First-principles data

With SevenNet-0 (machine-learned potential), we obtain for tetragonal MoVNb2Ta8 in I4/mmm, #139 a lowest optical phonon at the zone centre (negative if imaginary) of 49.29 cm⁻¹.
Calculations on tetragonal In2Sc2Al3N7 in I4/mmm, #139 (ε_biax = +1.5% in the (001) plane, all other strains zero) with hybrid DFT (HSE06) yield a calculated band gap of 1.80 eV.
Calculations on Cd2Al3GaS8 in C2 with M06-2X yield a calculated band gap of 6.30 eV.
With SevenNet-0 (machine-learned potential), we obtain for tetragonal Al2Pd5Yb in I4/mmm, #139 a lowest optical phonon at the zone centre (negative if imaginary) of 71.95 cm⁻¹.
Calculations on monoclinic FeCaSi2O6 in C2/c, #15 (AFM, alternating (001) planes) with DFT (r2SCAN) (remark: doubtful: the cells may be in different spin or electronic states, so their differences needn't come from the stated change) yield an energy relative to the ferromagnetic start of -62.07 meV per Fe atom.
With DFT (PBEsol), we obtain for GdCoPbSi2 in Aem2 a density of states within about 0.2 eV of the Fermi level of 0.457 states/eV per atom, a spin polarisation near the Fermi level of -8.32 % and a largest spin moment on one atom of 6.913 μB.
Calculations on monoclinic Sn2In4Ag2Au3Cu in C2, #5 with hybrid DFT (HSE06) (remark: doubtful: it includes the strain energy of another functional's geometry) yield an energy relative to the Fmm2 order of 1.137 meV/atom.
With SevenNet-0 (machine-learned potential), we obtain for LiSr2AuO4 in P4/mmm (+2% biaxial strain in the (001) plane, other dimensions held) an energy relative to the unstrained cell of 9.261 meV/atom and a mean in-plane stress, positive in tension of 4.989 GPa.
Calculations on 3R-tantalum(IV) selenide in R3m, #160 (under 6 GPa) with r2SCAN+D3(BJ) yield a density of states within about 0.2 eV of the Fermi level of 0.728 states/eV per atom and a mean Fermi velocity of 3.047 10⁵ m/s.
With r2SCAN+rVV10, we obtain for monoclinic PtSe2O8 in C2/m, #12 a bulk modulus of 26 GPa.
With MS-PBEl, we obtain for hexagonal Cu3Co2Zr3 in P-62m, #189 (uniaxial [0001] strain of -2.25%) a density of states within about 0.2 eV of the Fermi level of 0.817 states/eV per atom.
Calculations on tetragonal ZnNi9Sb2 in P4/mmm, #123 with MS0 (remark: doubtful) yield an energy of formation of -0.14 eV per atom.